amorphous In-Ga oxide (In:Ga = 1:1), O atom (bonded to 1 In and 2 Ga at 1.82 to 2.22 Å), defect-free, quenched sample 6
functional: r²SCAN with semicore states
remark: such values missed their lab check; a learned potential made the glass
C_Q(¹⁷O): 4.81 MHz

amorphous In-Ga-Zn oxide (In:Ga:Zn = 1:1:2), O atom (bonded to 1 In and 3 Zn; 3.63 Å from the defect) at an O vacancy (charge 0; the missing O was bonded to 1 In, 1 Ga and 2 Zn; nearest metals Zn at 1.8 Å, In at 1.9 Å, Zn at 1.9 Å, Ga at 2.5 Å and Zn at 3.4 Å)
functional: DFT (r2SCAN)
remark: such values missed their lab check; a learned potential made the glass
C_Q(¹⁷O): 3.86 MHz
quadrupolar asymmetry: 0.19

amorphous Ga-Zn oxide (Ga:Zn = 2:1), O atom (bonded to 2 Ga and 1 Zn at 1.84 to 1.94 Å), defect-free, quenched sample 3
functional: r²SCAN with semicore states
remark: such values missed their lab check; a learned potential made the glass
C_Q(¹⁷O): 6.16 MHz

amorphous indium gallium zinc oxide with an atomic ratio of In:Ga:Zn = 2:1:1, O atom (bonded to 1 In and 2 Ga; 2.65 Å from the defect) at interstitial H (charge -1; as a hydroxyl; nearest metals Zn at 2.6 Å, Ga at 2.7 Å, In at 2.7 Å, In at 2.7 Å and Zn at 3.1 Å)
functional: DFT (r2SCAN)
remark: such values missed their lab check; a learned potential made the glass; it may ionize in a larger cell; metals trap two of the electrons, and in HSE06 such forms are almost never as stable as charge +1
C_Q(¹⁷O): 5.79 MHz
quadrupolar asymmetry: 0.28

amorphous In-Ga-Zn oxide (In:Ga:Zn = 4:1:1), O atom (bonded to 3 In; 3.69 Å from the defect) at an O vacancy with one H 4.1 Å away (charge -1; as H on metal; the missing O was bonded to 3 In and 1 Ga; the metals nearest to the vacant site are In at 1.6 Å, In at 1.7 Å, In at 2.5 Å, In at 3.3 Å and In at 3.4 Å)
functional: LAK on r²SCAN geometries
remark: such values missed their lab check; a learned potential made the glass; it may ionize in a larger cell; metals trap two of the electrons, and in HSE06 such forms are almost never as stable as charge +1
C_Q(¹⁷O): 5.31 MHz

a-Ga-Zn-O (cation ratio Ga:Zn = 1:2), O atom (bonded to 1 Ga and 2 Zn; to 1 Ga and 3 Zn without the defect; 3.20 Å from the defect) at an O vacancy holding one H (charge +1; as H on metal; the missing O was bonded to 4 Zn; nearest metals Zn at 1.7 Å, Zn at 1.9 Å, Zn at 2.1 Å, Zn at 2.4 Å and Zn at 3.4 Å)
functional: DFT (r2SCAN)
remark: such values missed their lab check; a learned potential made the glass
C_Q(¹⁷O): 4.80 MHz
quadrupolar asymmetry: 0.32

amorphous Ga2O3, O atom (bonded to 3 Ga; to 4 Ga without the defect; 1.76 Å from the defect) at interstitial H (charge -1; as a hydroxyl; nearest metals Ga at 2.3 Å, Ga at 2.3 Å, Ga at 2.4 Å, Ga at 2.5 Å and Ga at 2.9 Å)
functional: LAK on r²SCAN geometries
remark: such values missed their lab check; a learned potential made the glass; metals trap two of the electrons; includes a lasting rearrangement of the glass
C_Q(¹⁷O): 4.40 MHz

a-In-Zn-O (cation ratio In:Zn = 1:2), O atom (bonded to 3 In and 1 Zn; 2.26 Å from the defect) at interstitial H (charge +1; as a hydroxyl; nearest metals In at 2.5 Å, In at 2.5 Å, In at 2.6 Å, In at 2.7 Å and In at 3.5 Å)
functional: DFT (r2SCAN)
remark: such values missed their lab check; a learned potential made the glass; includes a lasting rearrangement of the glass
C_Q(¹⁷O): -2.51 MHz
quadrupolar asymmetry: 0.44

amorphous indium gallium zinc oxide with an atomic ratio of In:Ga:Zn = 1:2:1, O atom (bonded to 1 In and 2 Ga; 2.94 Å from the defect) at interstitial H (charge +1; as a hydroxyl; nearest metals Ga at 2.3 Å, Ga at 2.6 Å, In at 2.7 Å, Ga at 2.8 Å and In at 3.0 Å)
functional: DFT (r2SCAN)
remark: such values missed their lab check; a learned potential made the glass
C_Q(¹⁷O): 5.95 MHz
quadrupolar asymmetry: 0.38

amorphous indium gallium zinc oxide with an atomic ratio of In:Ga:Zn = 2:1:2, O atom (bonded to 1 Ga and 3 Zn; 2.85 Å from the defect) at an O vacancy (charge +2; the missing O was bonded to 1 In, 1 Ga and 1 Zn; nearest metals Ga at 1.9 Å, Zn at 2.0 Å, In at 2.6 Å, Ga at 3.3 Å and Ga at 3.3 Å)
functional: LAK on r²SCAN geometries
remark: such values missed their lab check; a learned potential made the glass; includes a lasting rearrangement of the glass
C_Q(¹⁷O): 3.01 MHz

amorphous indium gallium zinc oxide with an atomic ratio of In:Ga:Zn = 1:4:1, O atom (bonded to 1 In and 2 Ga; to 1 In and 3 Ga without the defect; 2.04 Å from the defect) at an O vacancy holding two H (charge +2; as one H on metal and a hydroxyl; the missing O was bonded to 1 In, 1 Ga and 2 Zn; nearest metals Zn at 1.9 Å, Zn at 2.0 Å, Ga at 2.2 Å, In at 2.4 Å and Ga at 3.5 Å)
functional: HSE06 on r²SCAN geometries
remark: such values missed their lab check; a learned potential made the glass; the structure isn't a minimum in HSE06
C_Q(¹⁷O): 5.62 MHz

a-In-Zn-O (cation ratio In:Zn = 2:1), O atom (bonded to 2 In and 1 Zn; 3.46 Å from the defect) at an O vacancy (charge +2; the missing O was bonded to 4 In; nearest metals In at 2.4 Å, In at 2.5 Å, In at 2.5 Å, In at 2.7 Å and Zn at 3.5 Å)
functional: LAK on r²SCAN geometries
remark: such values missed their lab check; a learned potential made the glass
C_Q(¹⁷O): 4.87 MHz

a-Ga-Zn-O (cation ratio Ga:Zn = 1:5), O atom (bonded to 2 Ga and 1 Zn at 1.83 to 2.07 Å), defect-free, quenched sample 7
functional: r²SCAN with semicore states
remark: such values missed their lab check; a learned potential made the glass
C_Q(¹⁷O): 5.49 MHz

amorphous indium gallium zinc oxide with an atomic ratio of In:Ga:Zn = 3:1:1, O atom (neighbours In at 2.08 Å (which has 4 O), In at 2.26 Å (4 O), In at 2.26 Å (6 O); 2.29 Å from the defect) at an O vacancy (charge 0; the missing O was bonded to 4 In; nearest metals In at 1.8 Å, In at 1.9 Å, In at 2.3 Å, In at 2.8 Å and Zn at 3.8 Å)
functional: HSE06 on r²SCAN geometries
remark: such values missed their lab check; a learned potential made the glass; the structure isn't a minimum in HSE06; includes a lasting rearrangement of the glass
C_Q(¹⁷O): 6.80 MHz
quadrupolar asymmetry: 0.33

amorphous Ga-Zn oxide (Ga:Zn = 5:1), O atom (bonded to 3 Ga; 2.83 Å from the defect) at interstitial H (charge +1; as a hydroxyl; nearest metals Ga at 2.4 Å, Ga at 2.4 Å, Ga at 2.8 Å, Zn at 2.9 Å and Ga at 3.0 Å)
functional: HSE06 on r²SCAN geometries
remark: such values missed their lab check; a learned potential made the glass
C_Q(¹⁷O): 5.94 MHz

amorphous indium gallium zinc oxide with an atomic ratio of In:Ga:Zn = 2:1:3, O atom (bonded to 3 In and 1 Zn at 2.09 to 2.32 Å), defect-free, quenched sample 6
functional: r²SCAN with semicore states
remark: such values missed their lab check; a learned potential made the glass
C_Q(¹⁷O): -2.69 MHz

amorphous In-Ga-Zn oxide (In:Ga:Zn = 3:2:1), O atom (bonded to 3 In; to 2 In and 1 Ga without the defect; 3.46 Å from the defect) at an O vacancy (charge +2; the missing O was bonded to 1 In and 2 Ga; nearest metals Ga at 1.9 Å, Ga at 2.1 Å, In at 2.1 Å, In at 3.3 Å and Ga at 3.5 Å)
functional: HSE06 on r²SCAN geometries
remark: such values missed their lab check; a learned potential made the glass; includes a lasting rearrangement of the glass
C_Q(¹⁷O): 6.08 MHz

a-Ga-Zn-O (cation ratio Ga:Zn = 1:1), O atom (bonded to 3 Ga and 1 Zn at 1.83 to 2.20 Å), defect-free, quenched sample 6
functional: r²SCAN with semicore states
remark: such values missed their lab check; a learned potential made the glass
C_Q(¹⁷O): -3.12 MHz

InGaZnO4 quenched into the amorphous state at 3 K ps⁻¹, O atom (bonded to 1 In, 1 Ga and 1 Zn at 1.85 to 2.10 Å), defect-free, quenched sample 6
functional: LAK on r²SCAN geometries
remark: such values missed their lab check; a learned potential made the glass
C_Q(¹⁷O): 4.86 MHz

amorphous indium gallium zinc oxide with an atomic ratio of In:Ga:Zn = 2:3:1, O atom (bonded to 1 In, 1 Ga and 2 Zn; 3.94 Å from the defect) at interstitial H (charge -1; as a hydroxyl; nearest metals In at 2.6 Å, In at 2.7 Å, In at 2.7 Å, In at 2.8 Å and In at 2.9 Å)
functional: DFT (r2SCAN)
remark: such values missed their lab check; a learned potential made the glass; it may ionize in a larger cell; metals trap two of the electrons, and in HSE06 such forms are almost never as stable as charge +1; includes a lasting rearrangement of the glass
C_Q(¹⁷O): 1.87 MHz
quadrupolar asymmetry: 0.64

amorphous indium gallium zinc oxide with an atomic ratio of In:Ga:Zn = 3:1:2, O atom (bonded to 1 In, 1 Ga and 1 Zn; 2.84 Å from the defect) at an O vacancy holding one H (charge -1; as H on metal; the missing O was bonded to 1 In and 2 Zn; nearest metals Zn at 1.8 Å, Zn at 2.0 Å, In at 2.1 Å, In at 3.3 Å and Ga at 3.4 Å)
functional: DFT (r2SCAN)
remark: such values missed their lab check; a learned potential made the glass; it may ionize in a larger cell; metals trap two of the electrons, and in HSE06 such forms are almost never as stable as charge +1
C_Q(¹⁷O): 4.29 MHz
quadrupolar asymmetry: 0.84

a-In-Ga-O (cation ratio In:Ga = 2:1), O atom (bonded to 3 In and 1 Ga at 1.88 to 2.30 Å), defect-free, quenched sample 5
functional: r²SCAN with semicore states
remark: such values missed their lab check; a learned potential made the glass
C_Q(¹⁷O): 2.01 MHz

a-In-Ga-O (cation ratio In:Ga = 1:5), O atom (bonded to 3 Ga; 2.73 Å from the defect) at an O vacancy (charge 0; the missing O was bonded to 3 Ga; nearest metals Ga at 1.5 Å, Ga at 1.6 Å, Ga at 2.1 Å, Ga at 3.3 Å and Ga at 3.4 Å)
functional: LAK on r²SCAN geometries
remark: such values missed their lab check; a learned potential made the glass
C_Q(¹⁷O): 4.95 MHz

a-In-Ga-O (cation ratio In:Ga = 3:1), O atom (bonded to 1 In and 3 Ga; 3.38 Å from the defect) at an O vacancy (charge +2; the missing O was bonded to 3 In and 1 Ga; nearest metals In at 2.0 Å, In at 2.0 Å, Ga at 2.2 Å, In at 2.6 Å and Ga at 3.7 Å)
functional: DFT (r2SCAN)
remark: such values missed their lab check; a learned potential made the glass
C_Q(¹⁷O): 2.93 MHz
quadrupolar asymmetry: 0.23

a-In-Zn-O (cation ratio In:Zn = 5:1), O atom (bonded to 2 In and 1 Zn; 3.86 Å from the defect) at an O vacancy (charge 0; the missing O was bonded to 3 In and 1 Zn; nearest metals In at 2.0 Å, In at 2.2 Å, In at 2.5 Å, Zn at 3.3 Å and In at 3.5 Å)
functional: DFT (r2SCAN)
remark: such values missed their lab check; a learned potential made the glass; it may ionize in a larger cell
C_Q(¹⁷O): 3.88 MHz
quadrupolar asymmetry: 0.62

non-crystalline In2O3, O atom (bonded to 4 In; 2.87 Å from the defect) at an O vacancy holding one H (charge +1; as H on metal; the missing O was bonded to 4 In; nearest metals In at 1.9 Å, In at 2.2 Å, In at 2.2 Å, In at 2.7 Å and In at 3.4 Å)
functional: HSE06 on r²SCAN geometries
remark: such values missed their lab check; a learned potential made the glass; the sign means little, as η is near 1
C_Q(¹⁷O): -2.00 MHz

amorphous indium gallium zinc oxide with an atomic ratio of In:Ga:Zn = 1:1:4, O atom (bonded to 2 In and 2 Zn at 1.93 to 2.52 Å), defect-free, quenched sample 6
functional: r²SCAN with semicore states
remark: such values missed their lab check; a learned potential made the glass
C_Q(¹⁷O): 2.17 MHz